crystal; space group; system; functional; remark; result
isolated slab with 6 metal-atom layers built from bulk antipolar Pbca ZrO₂ in the (100) orientation; -; hkl relative to a 10.1 Å × 5.3 Å × 5.1 Å cell, unpassivated; r²SCAN+rVV10; "not checked against measurements; the k-mesh can miss a band edge"; bulk-referenced electron affinity (average of the two surfaces) 3.42 eV
gas-phase ion-pair formation e⁻ + SnMe3(OCH2CF3) → SnMe3⁺ + OCH2CF3⁻ + e⁻; -; -; B2GP-PLYP-D3(BJ)//ωB97X-D3(BJ); not checked against measurements; thermodynamic threshold (T = 0 K) 7.61 eV
bond scission of adsorbed CHCHCCHCHO that gives CHCHCCHCO* and H* on copper (111); -; -; rev-vdW-DF2; -; "TS C···H distance (bond cleavage) 1.80 Å; rigid-slab imaginary frequency at the first-order saddle point, given as a positive number 492 cm^-1; q_ads(TS), net Bader charge -1.05 e; zero-point energy contribution to the forward activation barrier -0.20 eV"
cuprostibite (Cu₂Sb); -; J ⟂ [11̄0] within the (110) surface plane, single crystal, Fuchs-Sondheimer-type diffuse surfaces with p = 0; r²SCAN + a Boltzmann size-effect model; "not checked against measurements; its bulk resistivity comes from a calculation that missed its lab check"; "electrical resistivity at T = 295 K for a square cross-section interconnect line with 5 nm width 46.8 uOhm cm; electrical resistivity at T = 295 K for a square cross-section interconnect line with 10 nm width 28.4 uOhm cm; electrical resistivity at T = 295 K for a square cross-section interconnect line with 20 nm width 19.3 uOhm cm"
MoF₆ adsorbed on the Mo/N-terminated (001) surface of β-Mo₂N; -; -; rev-vdW-DF2; -; "change in zero-point energy upon adsorption -0.01 eV; q_Bader(ads) -1.58 e; adsorption-induced work function shift Δφ for a surface area of 1.08 nm² per adsorbate 1.54 eV; largest harmonic frequency of the adsorbed species 638 cm^-1"
HfSiO4; I41/amd; B on Si's site next to interstitial H, charge 0, C1 symmetry; PBEsol at r²SCAN's lattice; -; "d(H–O) at the defect 0.989 Å; H...O separation between the hydrogen of the defect and the closest acceptor it points towards 2.252 Å; ⟨d(B–O)⟩ over 3 O neighbors of the defect B 1.415 Å"
amorphous indium gallium zinc oxide with an atomic ratio of In:Ga:Zn = 2:1:2; -; "O atom (neighbours Ga at 1.93 Å (which has 4 O), Zn at 1.98 Å (4 O), Zn at 1.99 Å (5 O), In at 2.17 Å (6 O); 2.52 Å from the defect) at an O vacancy (charge 0; the missing O was bonded to 1 In, 1 Ga and 2 Zn; nearest metals Zn at 1.5 Å, Ga at 1.7 Å, In at 1.9 Å, Zn at 2.6 Å and Zn at 3.6 Å)"; LAK with a full core hole on r²SCAN geometries; "such values missed their lab check; a learned potential made the glass"; "defect-induced shift of the same atom's O K-edge onset -0.41 eV; O K-edge NEXAFS centroid shift referenced to the same atom without the defect 0.01 eV"
unsupported 2-cation-layer (001) slab cleaved from ferroelectric o-HfO₂ (Pca21); -; polar axis: c, adsorbates: none, face labels: as-cut polarization; r²SCAN on r²SCAN+rVV10 geometries; not checked against measurements; ΔE_bulk of the parent phase relative to the m-phase (P21/c) 61.7 meV per cation
Al substituting for Si at the (011) twin boundary in C54 TiSi2; -; 3.53 solute atoms per nm², with a the shortest axis and c the longest; r²SCAN + Landauer transport; "this method missed its lab check on pure metals' clean boundaries; the solute hardly binds there; the solute's site lies off the boundary plane; may not be converged"; "solute-induced increase in specific grain boundary resistance 0.138 fΩ m²; specific resistance (resistance × area) 0.964 fΩ m²; mean reflection coefficient for electrons 37.1 %; specific Landauer conductance (per unit area) 0.3846 ×10¹⁵ S/m²"
hexafluorobutadiene adsorbed on bare anatase TiO2(101); -; coverage 0.86 per nm², reacted: 2 of its F on 1 Ti, rearranged, and in the adsorbate 1 C-C bond formed; RPBE-D3//r²SCAN+rVV10; "not checked against measurements; other products may be lower"; reactive adsorption energy from the gas (negative if exothermic) -0.69 eV
wurtzite GaN with Zn on 6.25% of the cation sites and Mo on 2.08% of the cation sites; -; stress-free, one quasi-random Ga44Zn3MoN48 cell, uniform polarization reversal through the layered hexagonal structure; HSE06 on r²SCAN+rVV10 geometries; -; theoretical band gap Eg (at the transition state) 1.97 eV
alpha-Ga₂O₃; -; S on the O site, Δμi = 0 for all elements, relative to the elemental phases; r²SCAN with HSE06 band edges; not checked against measurements; "formation energy with the Fermi level at midgap 4.69 eV; q minimizing the formation energy E_f(q) at EF = Eg/2 above the VBM 0.00 e"
isolated neutral Mg–Mn atom pair; -; energetically lowest electronic state obtained; scalar-relativistic r²SCAN; -; "energy difference ΔE between the second-lowest and lowest electronic configurations found at a separation of 2.6 Å 0.04 eV; energy difference ΔE between the second-lowest and lowest electronic configurations found at a separation of 2.8 Å 0.30 eV; energy difference ΔE between the second-lowest and lowest electronic configurations found at a separation of 3 Å 0.53 eV"
Ir(111), with a quarter layer of O in fcc hollows (2×2); -; "C atom (in C6H15O3Si; bonded to 2 H, O and C; C-O 1.42 Å, C-C 1.51 Å; one of 2 alike) of reacted Si(OEt)4 (split into C6H15O3Si (on Ir and O) and C2H5O (on Ir)), coverage 0.98 per nm²"; r²SCAN ΔSCF on r²SCAN+rVV10 geometries; "its lab check passed, but had no case like this; other products may be lower"; EB(C 1s) (EF = 0, calibrated to one experimental line) 285.63 eV
isolated neutral Li–O atom pair; -; lowest electronic state obtained, classical binary collision, repulsive part of the potential only, energy in the centre-of-mass frame; scalar-relativistic PBE0; not checked against measurements; "σm at 100 eV 0.803 Å²; σm at 300 eV 0.352 Å²; σm at 1000 eV 0.123 Å²; σm at 3000 eV 0.0354 Å²"
hydroxylated (11̄02)-oriented α-Al₂O₃ slab with 4.1 singly coordinated and 4.1 bridging OH groups per nm²; -; "surface Al atom (bonded to 5 O; 1.8 Å below the surface's top heavy atom; one of 5 alike)"; r²SCAN+rVV10; -; "length of the shortest aluminum–oxygen bond 1.77 Å; longest Al-O bond distance 1.93 Å"
transition state for the gas-phase silylation reaction Pt(CH₂CHCH₂)₂ + Si₂H₆ → Pt(CH₂CHCH₂)(SiH₃) + SiH₃CH₂CHCH₂; -; step 2 of the 2-step path with 2S+1 = 1; ωB97X-D3(BJ); -; "abs(ν_imag) 233 cm^-1; r(Pt–Si) for the extra bond linking the two reactants 2.46 Å; Pt-Si Mayer bond order (extra bond between the reactants) 0.52; r(C–Si) for the extra bond linking the two reactants 3.08 Å; C-Si Mayer bond order (extra bond between the reactants) 0.15; Hirshfeld group charge Q of the atoms originating from the first reactant 0.25 e"
magnesium oxide (MgO); Fm3̄m, #225; Clᵢ migration, path: the lowest for long-range travel, charge +1; r2SCAN; not checked against measurements; "lowest eigenvalue of the saddle-point elastic dipole tensor relative to the orientation-averaged ground state (positive for lattice expansion) -10.5 eV; intermediate principal component of the activation elastic dipole, saddle point minus orientation-averaged ground state (positive if it expands the crystal) -2.1 eV; highest principal value of the activation elastic dipole tensor (saddle point minus orientation-averaged ground state, positive for expansion) 10.3 eV"
amorphous indium gallium zinc oxide with an atomic ratio of In:Ga:Zn = 2:1:1; -; "O atom (bonded to 3 In; 3.94 Å from the defect) at an O vacancy holding one H (charge -1; as H on metal; the missing O was bonded to 1 In, 1 Ga and 1 Zn; nearest metals In at 2.2 Å, In at 2.6 Å, Ga at 3.3 Å, Zn at 3.6 Å and Ga at 3.8 Å)"; r2SCAN; "not checked against measurements; a learned potential made the glass; it may ionize in a larger cell; metals trap two of the electrons, and in HSE06 such forms are almost never as stable as charge +1; includes a lasting rearrangement of the glass; without the cell's charged background, about 0.2 eV higher per unit of positive charge; with the core hole its sign may differ"; "initial-state O 1s core-level shift (CLS) from the mean O binding energy in the defect-free film -0.32 eV; O 1s BE shift (initial state only, same atom, defective minus pristine) -0.12 eV"
*CHCHC(CHC)CHC + *O → *CCHC(CHC)CHC + *OH on Ni(111); -; -; harmonic transition-state theory on optB88-vdW//rev-vdW-DF2; the same calculation in rev-vdW-DF2 missed its lab check on barriers; "log10 of the forward rate constant in site⁻¹ s⁻¹ at 200 °C and unit coverages 0.0; log10 of the forward rate constant in site⁻¹ s⁻¹ at 300 °C and unit coverages 2.4; log10 of the forward rate constant in site⁻¹ s⁻¹ at 400 °C and unit coverages 4.0; log₁₀(k_−1/s⁻¹), reverse step, per site with θ = 1 for each reacting adsorbate, T = 300 °C 3.9"
calcium nickel germanide (Ca₄Ni₄Ge₃); Cmcm, #63; structure optimized with r2SCAN, axes chosen so that c > b > a; r²SCAN+SOC + Boltzmann transport with a constant mean free path; "the same calculation in r2SCAN missed its lab check; so anisotropic that a polycrystal's value can lie far from the mean"; "ordinary RH (B ∥ a, B → 0, 295 K) -26.7 ×10⁻¹⁰ m³/C; ordinary Hall coefficient R0 at 295 K in a weak field parallel to b (negative for electron-like carriers) 0.918 ×10⁻¹⁰ m³/C; low-field ordinary Hall coefficient RH at 295 K for B ∥ c 7.42 ×10⁻¹⁰ m³/C; orientationally averaged weak-field ordinary Hall coefficient at 295 K -6.11 ×10⁻¹⁰ m³/C"
ordered Hf₀.₅Zr₀.₅O₂; Pc, #7; Cᵢ migration, an ordered alloy, path: the lowest for long-range travel along one line, charge +4; PBEsol; not checked against measurements; diffusion barrier 0.89 eV
amorphous Si₃N₄ (4.3 NH₂/nm², 4.3 NH/nm²) after the reaction Mo(cht)(CO)₃ → Mo(cht)(CO)₂* + CO; -; reaction Mo(cht)(CO)2* + H2 → Mo(cht)(CO)2(H2) (which leaves the surface), slab cell with a surface area of 1.16 nm²; r²SCAN+rVV10; "not checked against measurements; its edge-sharing tetrahedra may be unusually reactive; one patch of a glass that a learned potential made; the slab has a lower form"; "energy change of reaction from isolated reactants to adsorbed products 0.50 eV; reaction energy from the separated reactants to the separated products 1.15 eV; desorption energy E_des of the gas-phase product 0.65 eV"
bond scission of adsorbed MoOCl₂ that gives MoOCl* and Cl* on molybdenum (110); -; -; harmonic transition-state theory on optB88-vdW//rev-vdW-DF2; the same calculation in rev-vdW-DF2 missed its lab check on barriers; "log10(kf/s⁻¹) at 200 °C 11.0; log10(kf/s⁻¹) at 300 °C 11.3; log10(kf/s⁻¹) at 400 °C 11.4; log₁₀(k_−1/s⁻¹), reverse step, per site with θ = 1 for each reacting adsorbate, T = 300 °C 6.0"